First-principles data

MgNi4Ga3 (R-3m, rhombohedral) was studied in HSE06 (remark: doubtful: it includes the strain energy of another functional's geometry), where its enthalpy of formation equals -0.42 eV per atom.
Within r2SCAN, Pt3PdNi4 (P4mm) (remark: doubtful: it includes the strain energy of another functional's geometry) is found to have an enthalpy of formation of -0.08 eV per atom.
scotlandite (lead(II) sulfite) was studied in revTPSS (remark: doubtful: it includes the strain energy of another functional's geometry), where its enthalpy of formation equals -1.27 eV per atom. In the lab, PbSO3 (phase not stated) shows a formation enthalpy of -1.389 eV/atom (298 K).
Ba2TaN3 (C2/c) was studied in MACE-MPA-0 (machine-learned potential), where its enthalpy of formation equals -1.14 eV per atom.
SrGa6 (P4/mmm) was studied in r²SCAN-L (remark: doubtful: it includes the strain energy of another functional's geometry), where its enthalpy of formation equals -0.29 eV per atom.
Within AM05, Mo8C3P (P422, tetragonal) (remark: doubtful: it includes the strain energy of another functional's geometry) is found to have an enthalpy of formation of 0.03 eV per atom.
Within SevenNet-0 (machine-learned potential), Ba2SnPbOs2O12 (C2, monoclinic) is found to have an enthalpy of formation of -1.62 eV per atom.
Zr8Ir3Rh3Co2 (Cm) was studied in PBEsol, where its enthalpy of formation equals -0.71 eV per atom.
Within LDA, HfZrSe2Te2 (Pm, monoclinic) (remark: doubtful: it includes the strain energy of another functional's geometry) is found to have an enthalpy of formation of -1.11 eV per atom.
Lu2SnCl2 (P-3m1, trigonal) was studied in rev-vdW-DF2, where its enthalpy of formation equals -1.46 eV per atom.
keithconnite (Pd20Te7) was studied in PBEsol, where its enthalpy of formation equals -0.30 eV per atom.
Sc5S2 (C2/c, monoclinic) was studied in r²SCAN+D3(BJ) (remark: doubtful: it includes the strain energy of another functional's geometry), where its enthalpy of formation equals -1.22 eV per atom.
Within GAM, a two-dimensional crystal of Hf2VSnSe8 (P2/m, monoclinic) (number of layers: 1) (remark: not the ground state; doubtful: it includes the strain energy of another functional's geometry) is found to have an enthalpy of formation of -0.46 eV per atom.
Within HSE06, SrMoO4 (strontium molybdate) (P21/c, monoclinic) is found to have an enthalpy of formation of -2.53 eV per atom. As measured, SrMoO4 (I41/a) has a formation enthalpy of -370 kcal/mol (298 K).
Within PET-MAD-S 1.6 (machine-learned potential), Pd4Pt4Si (Cm) is found to have an enthalpy of formation of -0.21 eV per atom.
Within r²SCAN+SOC, Sc4AsSe4 (I4/m) is found to have an enthalpy of formation of -1.83 eV per atom.
Within MACE-MPA-0+D3(BJ) (machine-learned potential), CsLiSnCl6 (P312) is found to have an enthalpy of formation of -1.64 eV per atom.
Within r²SCAN+rVV10, L10 PdCd (remark: doubtful: it includes the strain energy of another functional's geometry) is found to have an enthalpy of formation of -0.45 eV per atom.
Within r2SCAN, Ag2Zn4AlGaSe8 (Amm2, orthorhombic) is found to have an enthalpy of formation of -0.73 eV per atom.
A two-dimensional crystal of Mn2NiO8 (P-3, trigonal) (number of layers: 1) was studied in LDA (remark: doubtful: it includes the strain energy of another functional's geometry), where its enthalpy of formation equals -1.37 eV per atom.
Ti2V3Si4 (P21/c, monoclinic) was studied in PBEsol, where its enthalpy of formation equals -0.79 eV per atom.
Within MACE-MPA-0 (machine-learned potential), Co3Pt3Ni (R3m) is found to have an enthalpy of formation of 0.00 eV per atom.
TaRh2Al (P4/mmm) was studied in BEEF-vdW (remark: doubtful: it includes the strain energy of another functional's geometry), where its enthalpy of formation equals -0.79 eV per atom.
Pd7SnP2 (Fmmm, orthorhombic) was studied in HSE06 (remark: doubtful: it includes the strain energy of another functional's geometry), where its enthalpy of formation equals -0.67 eV per atom.
Ga2SbBi (I-42d, tetragonal) was studied in MACE-MPA-0 (machine-learned potential), where its enthalpy of formation equals -0.08 eV per atom.
Co4Ga3Ge (P4/mmm, tetragonal) was studied in PET-OMat-S (machine-learned potential), where its enthalpy of formation equals -0.21 eV per atom.
ZrTaTiWC4 (Cm, monoclinic) was studied in BEEF-vdW, where its enthalpy of formation equals -0.60 eV per atom.
SrPO3F (strontium monofluorophosphate) (P21/c, monoclinic) was studied in r²SCAN+D4, where its enthalpy of formation equals -3.15 eV per atom.
Within SevenNet-0 (machine-learned potential), CsRbNa2Cd2O4 (C2) is found to have an enthalpy of formation of -1.18 eV per atom.
Within MACE-MPA-0 (machine-learned potential), Sc5TiIn6 (Immm) is found to have an enthalpy of formation of -0.38 eV per atom.
Within LDA, Ca3Hg2AsP3 (Cm, monoclinic) (remark: doubtful: it includes the strain energy of another functional's geometry) is found to have an enthalpy of formation of -0.75 eV per atom.
Zr5Ru4Ni (P4/mmm) was studied in PBEsol, where its enthalpy of formation equals -0.57 eV per atom.